r2SCAN+rVV10 gives the etch step CF3I(g) → CF3 (on 1 S) + I (on 1 Zn) (CF3I breaking its C-I bond) on bare zinc-blende ZnS(110) (1.22 nm² cell) a I-C distance at the transition state (a bond that the reaction breaks) of 3.03 Å and a lower bound on the transition state's imaginary frequency of 171 cm-1.